Q: What does SCAN+rVV10 give for Ta2PdRh3Al2 [I4mm, no. 107]?
A: The volume per atom is 14 A^3/atom.

Q: What does GFN1-xTB (tight binding) give for VIr7 [Fm-3m, no. 225]?
A: The volume per atom is 14 A^3/atom.

Task: estimate the PET-OMAD-S (machine-learned potential) result for PbSi3O8 [P2/m].
Answer: volume per atom 9 A^3/atom

Q: What does HISS give for InGaAl2Sb4 [I-4, no. 82]?
A: The volume per atom is 30 A^3/atom.

Q: What does HSE06 give for TaRu5Si4 [P4/mmm, no. 123]?
A: The volume per atom is 13 A^3/atom.

Q: What does r²SCAN give for ScO2 [P-1]?
A: The volume per atom is 11 A^3/atom.

Q: What does r²SCAN give for TaMnCoAl [F-43m, no. 216] (external pressure of 4.5 GPa)?
A: The volume per atom is 13 A^3/atom.

Q: What does PBEsol give for LiCuSe [F-43m]?
A: The volume per atom is 16 A^3/atom.